Computed values

Crystal, System, Theory, Remark, Result
free-standing (110) slab of tetragonal (P42/nmc) HfO₂ with 12 cation layers, "Miller indices referred to a 3.6 × 3.6 × 5.2 Å cell, clean surface", r²SCAN+rVV10, not checked against measurements; it may have no barrier to the lower form; only metastable, "effective coordination number in cation layer 1 from the surface, averaged over both faces 4.8; effective coordination number in cation layer 2 from the surface, averaged over both faces 6.1; effective coordination number in cation layer 3 from the surface, averaged over both faces 6.7; effective coordination number in cation layer 4 from the surface, averaged over both faces 6.8; effective coordination number in cation layer 5 from the surface, averaged over both faces 6.8; effective coordination number in cation layer 6 from the surface, averaged over both faces 6.8"
free-standing (112) slab of tetragonal (P42/nmc) Hf₀.₅Zr₀.₅O₂ with 8 cation layers, "indices defined for lattice constants 3.6, 3.6, 5.2 Å, hafnium and zirconium occupying alternate planes, double-sided adsorption with 1 H₂O per side in a 37 Å² cell", r²SCAN+rVV10, not checked against measurements; it may have no barrier to the lower form; sensitive to the arrangement of H; only metastable, CN_eff (cation layer 1 from the higher-E_vac side) 5.6; CN_eff (cation layer 2 from the higher-E_vac side) 6.1; CN_eff (cation layer 3 from the higher-E_vac side) 7.2; CN_eff (cation layer 4 from the higher-E_vac side) 6.4; CN_eff (cation layer 5 from the higher-E_vac side) 6.6; CN_eff (cation layer 6 from the higher-E_vac side) 7.1
a free-standing (100) film of 2 cation layers cut from cubic (Fm-3m) ZrO2, "bare, held to its symmetry", r²SCAN+rVV10, not checked against measurements; keeps its phase only while its symmetry is held, "effective coordination number in cation layer 1 from the surface, averaged over both faces 5.9"